Computed values

formula	space group	system	method	remark	result
SiO$_{2}$ (amorphous, 4.1 surface OH per nm²)	-	N atom (in a molecule with no bond to the surface; bonded to 2 C and Sn; one of 3 alike) of intact adsorbed Sn(NMe2)4, coverage 0.69 per nm²	PBEsol ΔSCF on r2SCAN+rVV10 geometries	not checked against measurements; one small patch, and a learned potential made the glass; the surface is metastable, as it has a lower form; at best metastable, as a reacted form is lower	XPS chemical shift of N 1s relative to nitrogen bonded to 2 C and Sn in gaseous tetrakis(dimethylamino)tin 0.66 eV
wurtzite AlN	-	boron–oxygen defect pair (BAl–ON), charge +1, atom: N with 1 B at 1.53 Å and 3 Al at 1.96 to 1.98 Å, 1.5 Å from the defect	PBEsol ΔSCF on r2SCAN geometries	such values missed their lab check	N 1s BE shift vs. pristine crystal 1.25 eV
β-Si$_{3}$N$_{4}$	P6$_{3}$/m	silicon-site vanadium, charge +1, atom: N with 2 Si at 1.77 Å and 1 V at 1.80 Å, 1.8 Å from the defect	PBEsol ΔSCF on r2SCAN geometries	such values missed their lab check; less sure, as charge may have moved towards the hole	N 1s BE shift referenced to the same crystallographic site in the pristine host 0.68 eV; N 1s XPS chemical shift vs. the mean of all nitrogen sites in the defect-free crystal 0.78 eV
B4 ZnO	-	nitrogen–lithium defect pair ($\mathrm{N_{O}}$–$\mathrm{Li_{i}}$), charge 0, atom: N with 1 Li at 1.93 Å and 4 Zn at 1.94 to 1.96 Å, part of the defect	PBEsol ΔSCF on r2SCAN geometries	such values missed their lab check	N 1s core-level binding energy shift relative to substitutional N on the O site in charge state -1 0.72 eV
bare Ru(0001)	-	N atom (bonded to 3 H, and to Ru of the surface) of intact adsorbed NH3, coverage 0.99 per nm²	RPBE ΔSCF on r2SCAN+rVV10 geometries	not checked against measurements	N 1s binding energy shift relative to N bonded to 3 H in gas-phase NH$_{3}$, with the work function of the adsorbate-free surface added -0.75 eV
hexagonal GaN	-	phosphorus–nitrogen defect pair ($\mathrm{P_{N}}$–$\mathrm{N_{i}}$), charge +1, atom: N with 1 P at 1.74 Å and 3 Ga at 1.97 to 2.05 Å, 1.7 Å from the defect	PBEsol ΔSCF on r2SCAN geometries	such values missed their lab check	N 1s BE shift vs. pristine crystal 0.89 eV
HfO$_{2}$ (amorphous, 6.7 surface OH per nm²)	-	N atom (bonded to 2 H and N; accepting an H bond from O, donating an H bond to O) of intact adsorbed N2H4, coverage 0.84 per nm²	HSE06 ΔSCF on r2SCAN+rVV10 geometries	not checked against measurements; one small patch, and a learned potential made the glass	N 1s XPS chemical shift referenced to the N atom bonded to N and 2 H in the free N$_{2}$H$_{4}$ molecule -0.47 eV
amorphous Al2O3 with 7.2 OH per nm²	-	N atom (bonded to H, C and N; donating an H bond to O) of intact adsorbed 1,2,4-triazole, coverage 0.90 per nm²	HSE06 ΔSCF on r2SCAN+rVV10 geometries	not checked against measurements; one small patch, and a learned potential made the glass; the surface is metastable, as it has a lower form	core-level N 1s binding-energy shift (relative to N bonded to H, C and N in gaseous triazole) -0.59 eV
Si$_{3}$N$_{4}$-covered Si(001)	-	N atom (bonded to 3 Si at 1.70 to 1.73 Å; 3.8 Å into the amorphous Si3N4 from the interface) in a stack	HSE06 ΔSCF	atoms' shifts narrowly missed their lab check; one small model of the interface	N 1s core-level shift with respect to the mean binding energy in the a-Si$_{3}$N$_{4}$ interior -0.42 eV
clean TiN(100)	-	N atom (bonded to O, and to Ti of the surface) of intact adsorbed NO, coverage 0.86 per nm²	RPBE ΔSCF on r2SCAN+rVV10 geometries	not checked against measurements	N 1s binding energy shift relative to N bonded to 3 H in gas-phase NH$_{3}$, with the work function of the adsorbate-free surface added -5.80 eV
(2×1)-reconstructed Si(100) surface with each dimer atom capped by one H	-	N atom (in C10H24MoN3; bonded to C and Mo; one of 2 alike) of the adsorbed product of the step Si-H* + Mo(NtBu)2(NMe2)2 → Si-Mo(NtBu)2(NMe2)* + HNMe2, coverage 0.85 per nm²	HSE06 ΔSCF on r2SCAN+rVV10 geometries	not checked against measurements; the product may have lower forms	core-level N 1s binding-energy shift (relative to N bonded to C and Mo in gaseous Mo(NtBu)2(NMe2)2) -0.29 eV
SiO$_{2}$/Si$_{3}$N$_{4}$ interface	-	N atom (bonded to 4 Si at 1.82 to 1.89 Å; 4.4 Å from the defect's centre; 1.7 Å into the amorphous Si3N4 from the interface) at an O vacancy (charge +2; 1.4 Å into the amorphous SiO2 from the interface) in a stack	r2SCAN ΔSCF on HSE06 geometries	atoms' shifts narrowly missed their lab check; one small model of the interface	ΔBE(N 1s) vs. the interior mean of defect-free amorphous Si$_{3}$N$_{4}$ 2.47 eV
bare NiAl(110)	-	N atom (bonded to H and 2 C, and to Al of the surface) of intact adsorbed HNEt2, coverage 1.08 per nm²	RPBE ΔSCF on r2SCAN+rVV10 geometries	not checked against measurements	core-level N 1s binding-energy shift (relative to N bonded to H and 2 C in gaseous HNEt2, after adding the adsorbate-free surface's work function) 0.21 eV
hydroxyl-covered β-Ga$_{2}$O$_{3}$(010) slab with 5.8 terminal and 5.8 bridging OH per nm² of surface	-	N atom (in C6H6N; bonded to H and C, and to Ga of the surface) of the adsorbed product of the step OH* + aniline → NHPh* + H2O, coverage 0.73 per nm²	PBEsol ΔSCF on r2SCAN+rVV10 geometries	not checked against measurements; the product may have lower forms	shift in nitrogen 1s binding energy from that of nitrogen bonded to 2 H and C in gaseous aniline -2.87 eV
Mo(110), with half a layer of O in threefold hollows (2×1)	-	N atom (bonded to 2 C and Si) of intact adsorbed SiH3(NiPr2), coverage 0.89 per nm²	RPBE ΔSCF on r2SCAN+rVV10 geometries	not checked against measurements; at best metastable, as a reacted form is lower; the hole is probably overscreened in this small cell	N 1s CLS (reference: N bonded to 2 C and Si in SiH$_{3}$(NiPr$_{2}$) gas, WF of the adsorbate-free surface added) -0.36 eV
BN	F-43m	Si on B's site, charge +1, atom: N with 3 B at 1.57 Å and 1 Si at 1.68 Å, 1.7 Å from the defect	HSE06 ΔSCF on r2SCAN geometries	such values missed their lab check	N 1s BE shift vs. pristine crystal 1.03 eV
bare (110)-oriented tungsten surface	-	N atom (bonded to N, and to 3 W of the surface; one of 2 alike) of intact adsorbed N2, coverage 0.88 per nm²	PBEsol ΔSCF on r2SCAN+rVV10 geometries	not checked against measurements	N 1s binding energy shift relative to N bonded to N in gas-phase N$_{2}$, after adding the work function of the adsorbate-free surface -6.20 eV
InGaZnO$_{4}$ (amorphous, 6.9 surface OH per nm²)	-	N atom (bonded to 2 C and Ta, and to Ga of the surface) of intact adsorbed Ta(NMe2)5, coverage 0.86 per nm²	HSE06 ΔSCF on r2SCAN+rVV10 geometries	not checked against measurements; one small patch, and a learned potential made the glass; the surface is metastable, as it has a lower form; at best metastable, as a reacted form is lower	core-level N 1s binding-energy shift (relative to N bonded to 2 C and Ta in gaseous Ta(NMe2)5, 1.45, 1.45 and 2.04 Å from its heavy neighbours) 0.21 eV
clean monoclinic ZrO$_{2}$(-111) surface	-	N atom (bonded to 2 C and Hf; one of 2 alike) of intact adsorbed Hf(NMe2)4, coverage 0.75 per nm²	r2SCAN ΔSCF on r2SCAN+rVV10 geometries	not checked against measurements	shift of the nitrogen 1s binding energy from that of nitrogen bonded to 2 C and one Hf in tetrakis(dimethylamino)hafnium vapour -0.71 eV; nitrogen 1s chemical shift (initial-state part, relative to nitrogen bonded to 2 C and Hf in TDMAH vapour) 0.25 eV; electronic relaxation contribution to the nitrogen 1s core-electron binding energy shift relative to N bound to 2 C and Hf in gas-phase Hf[N(CH3)2]4 -0.96 eV
h-BN on monolayer WSe2	-	N atom (bonded to 3 B at 1.44 Å; 1.8 Å into the h-BN from the interface) in a stack	r2SCAN ΔSCF on HSE06+D3(BJ) geometries	atoms' shifts narrowly missed their lab check; one small model of the interface	core-level N 1s binding-energy shift (relative to the mean line inside the h-BN) -0.08 eV
amorphous HfO2 between TiN(001) electrodes with 5.2 more O per nm²	-	N atom (bonded to 5 Ti at 2.05 to 2.18 Å; 3.4 Å from the defect's centre; in the electrode's outer plane) at Mg on Hf's site (3.1 Å into the amorphous HfO2 from the electrode's outer plane) in a stack	r2SCAN ΔSCF	atoms' shifts narrowly missed their lab check; one small model of the interface; the stack has a lower, rebuilt form	N 1s binding energy shift with respect to the same atom without the defect -0.24 eV